Computed values

AlCuBa2 [R3m] by PBEsol (remark: without LO-TO splitting) -> maximum zone-center phonon frequency (no LO-TO splitting) 232 1/cm
Hg4TeSe3 [Pm] by HSE12s+SOC (remark: doubtful: it includes the strain energy of another functional's geometry) -> mixing energy relative to HgSe and HgTe in the Pnma structure 7.175 meV atom⁻¹
Sr2Ca2Cd2P2BiSb [Cm], fixed Sr2Ca2Mg2P2BiSb cell by HSE06 -> lowest optical-branch frequency at the BZ center (negative for an imaginary mode) 42.97 1/cm
CdCa4Ba [P4/mmm], -1.5% (001) biaxial strain by HSEsol -> computed band gap 0.0 eV
SnGe3S3Te [Pm] by MVS -> average electron effective mass 0.69 m₀
TiMoSi3C5 [P3m1] by PBEsol -> electronic density of states near the Fermi level (within about 0.2 eV) 0.330 states/eV per atom
YMgLa2 [Fm-3m] by MACE-MPA-0 (machine-learned potential) -> C11 36.51 GPa, C12 36.65 GPa, C44 33.49 GPa
Au2LaCaAs2 [P-3m1] by r²SCAN (remark: without LO-TO splitting) -> maximum zone-center phonon frequency (no LO-TO splitting) 183 1/cm
Sr2SeF2 [I4/mmm] by r²SCAN -> computed minimum direct band gap 3.704 eV
SrCO3 (strontium carbonate) [Imm2] by DSH -> computed minimum direct band gap 9.152 eV
ZnAgAu2Y2Mg2 [P-4m2] by PET-MAD-S 1.6 (machine-learned potential) (remark: without LO-TO splitting) -> maximum zone-center phonon frequency (no LO-TO splitting) 206 1/cm
NiO2F [C2221] by PBEsol -> ΘD (elastic) 480.5 K